Computed values

PBEsol predicts that a neutral O vacancy (site 6 of 8) in CaLa3Ti4O12 (Pm) (40-atom cell, from the pure elements) has a ΔE_f of 6.15 eV.
r2SCAN+SOC predicts that a neutral Ir vacancy in Ta2IrGa3 (P63/mmc) (36-atom cell, from the pure elements) (remark: doubtful: it includes the strain energy of another functional's geometry) has a ΔE_f of 1.74 eV.
PBEsol predicts that a neutral Au vacancy (VAu) in trigonal KTlAu₂Te₂ (P3̄m1) (relative to the pure elements, supercell of 24 atoms) has a ΔE_f of 0.15 eV.
r2SCAN gives a neutral La interstitial in LaAu6Si2 (P4/mmm) (36-atom cell, from the pure elements) (remark: doubtful: the cell, or its vacuum, may be too small for this result) a ΔE_f of 1.87 eV.
r2SCAN gives a neutral He interstitial (Heᵢ) in orthorhombic Ta₄NbMo₃ (Pmmm) (relative to the pure elements, supercell of 32 atoms) a ΔE_f of 3.75 eV.
PBEsol predicts that a neutral Al vacancy (VAl) in tetragonal CrPt₂Al (P4/mmm) (relative to the pure elements, supercell of 32 atoms) has a ΔE_f of 2.95 eV.
BEEF-vdW gives a neutral Mg-on-Sn antisite defect (MgSn) in tetragonal Mg₂Rh₄SnGe (P4/mmm) (relative to the pure elements, supercell of 32 atoms) (remark: doubtful: it includes the strain energy of another functional's geometry) a ΔE_f of -0.69 eV.
HSE06 predicts that a neutral O interstitial (Oᵢ) in monoclinic Cd₅Zn₃S₇Te (Cm) (relative to the pure elements, supercell of 32 atoms) (remark: doubtful: it includes the strain energy of another functional's geometry) has a ΔE_f of -0.21 eV.
HSE06 predicts that a neutral Pd-on-Ga antisite defect (PdGa) (6-fold site) in monoclinic ScPdGa₄ (P2₁/m) (relative to the pure elements, supercell of 24 atoms) (remark: doubtful: it includes the strain energy of another functional's geometry) has a ΔE_f of -1.25 eV.
r2SCAN gives a neutral Si vacancy (VSi) (site 1 of 2) in orthorhombic NaPd₃Si₂ (Imm2) (relative to the pure elements, supercell of 36 atoms) a ΔE_f of 1.95 eV.
r2SCAN+D3(BJ)-ATM predicts that a neutral Ga vacancy (VGa) (site 3 of 3) in monoclinic Mg₆InGa₅ (C2/m) (relative to the pure elements, supercell of 24 atoms) has a ΔE_f of 0.87 eV.
PBEsol gives a neutral Te-on-Pb antisite in UPb2TeO8 (P21/c) (24-atom cell, from the pure elements) a ΔE_f of 2.40 eV.
PBEsol predicts that the neutral In self-interstitial (Inᵢ) in cubic Ni₃In₇ (Im3̄m) (supercell of 40 atoms, under nickel-rich conditions) has a ΔE_f of 2.23 eV.
LDA predicts that a neutral Cu vacancy (VCu) in tetragonal LaCuZnGa₂ (I4̄m2) (relative to the pure elements, supercell of 25 atoms) (remark: doubtful: it includes the strain energy of another functional's geometry) has a ΔE_f of 1.13 eV.
MACE-MPA-0 (machine-learned potential) gives a neutral Si vacancy in YRh2GaSi (P4/nmm) (30-atom cell, from the pure elements) a ΔE_f of 2.82 eV.
r2SCAN+SOC predicts that a neutral Zn vacancy (VZn) (site 1 of 3) in tetragonal La₂RhAu₃Zn₄ (P4̄m2) (relative to the pure elements, supercell of 30 atoms) has a ΔE_f of 1.05 eV.
r2SCAN+D3(BJ) predicts that a neutral Se-on-Pt antisite defect (SePt) (site 2 of 2) in trigonal Zr₂Pt₃Se₁₀ (P3̄m1) (relative to the pure elements, supercell of 45 atoms) has a ΔE_f of 2.03 eV.
LDA predicts that the neutral N self-interstitial (Nᵢ) in hexagonal Ti₄SnN₂O (P6̄m2) (relative to the pure elements, supercell of 32 atoms) (remark: doubtful: it includes the strain energy of another functional's geometry) has a ΔE_f of 0.34 eV.
PBEsol predicts that a neutral Si vacancy (VSi) (4-fold site) in rhombohedral HfTiNi₂Si₂ (R3m) (relative to the pure elements, supercell of 24 atoms) has a ΔE_f of 4.67 eV.
r2SCAN gives a neutral Sb-on-As antisite defect (SbAs) (site 4 of 5) in monoclinic Al₈PAs₅Sb₂ (Pm) (relative to the pure elements, supercell of 48 atoms) a ΔE_f of 0.85 eV.
r2SCAN predicts that a neutral N vacancy (site 2 of 3) in Hf6Ta2C5N3 (Pm) (32-atom cell, from the pure elements) has a ΔE_f of 2.33 eV.
PET-OMat-S (machine-learned potential) gives a neutral In vacancy (site 1 of 2) in La2YIn3Te6 (C2/m) (36-atom cell, from the pure elements) a ΔE_f of 0.26 eV.
optB86b-vdW gives a neutral Sn vacancy (VSn) (13-fold site) in orthorhombic AgSn₅ (Fmmm) (supercell of 24 atoms, under silver-rich conditions) (remark: doubtful: it includes the strain energy of another functional's geometry) a ΔE_f of 0.57 eV.
PBEsol predicts that a neutral Ti vacancy (VTi) (12-fold site) in hexagonal Ti₆BP₂ (P6̄2m) (relative to the pure elements, supercell of 27 atoms) has a ΔE_f of 3.60 eV.